First-principles data

PET-OMat-S (machine-learned potential) run on AlZn2Pt3 [Cmmm] (remark: without LO-TO splitting) finished: ω_max(Γ) = 323 cm^-1
r²SCAN run on GaB4P4Sb [Imm2] (remark: without LO-TO splitting) finished: ω_max(Γ) = 735 cm^-1
SevenNet-l3i5 (machine-learned potential) run on SnCuAsSe [R3m], on the lattice of CuGeAsSe (remark: without LO-TO splitting) finished: ω_max(Γ) = 247 cm^-1
HSE06+D3(BJ) run on Sn3S2Se4 [P3m1], -0.5% uniaxial strain along [0001] (remark: without LO-TO splitting) finished: ω_max(Γ) = 338 cm^-1
PBEsol run on B2 GaCo, +1% biaxial strain in the (111) plane (remark: without LO-TO splitting) finished: ω_max(Γ) = 250 cm^-1
PBEsol run on Rh5Nb [Cmmm], +2.4% biaxial strain in the (001) plane, other dimensions held (remark: without LO-TO splitting) finished: ω_max(Γ) = 226 cm^-1
PBEsol run on Zn4LuMg2 [I4/mmm] (remark: without LO-TO splitting) finished: ω_max(Γ) = 405 cm^-1
PET-MAD-S 1.6 (machine-learned potential) run on WTi2B2 [P4/mbm] (remark: without LO-TO splitting) finished: ω_max(Γ) = 627 cm^-1
rVV10 run on PH2F3 [Cmcm], at 0.5 GPa (remark: without LO-TO splitting) finished: ω_max(Γ) = 2579 cm^-1
r²SCAN run on Mn3PtB2 [Fmm2] (remark: without LO-TO splitting) finished: ω_max(Γ) = 482 cm^-1
Stillinger-Weber (force field) run on ZnHg2CdTe4 [P-4m2], +2% biaxial strain in the (110) plane, other dimensions held (remark: without LO-TO splitting) finished: ω_max(Γ) = 247 cm^-1
r²SCAN run on AlAuZr [P-6m2] (remark: without LO-TO splitting) finished: ω_max(Γ) = 332 cm^-1
HISS+SOC run on CdN6 [C2] (remark: without LO-TO splitting) finished: ω_max(Γ) = 2300 cm^-1
PBEsol run on Cu8PtNi [P4/m], +1.6% biaxial strain in the (001) plane, other dimensions held (remark: without LO-TO splitting) finished: ω_max(Γ) = 239 cm^-1
PBEsol run on InScSSe [R3m] (remark: without LO-TO splitting) finished: ω_max(Γ) = 293 cm^-1
r²SCAN run on In4P3As [P3m1], +1.6% uniaxial strain along [0001] (remark: without LO-TO splitting) finished: ω_max(Γ) = 325 cm^-1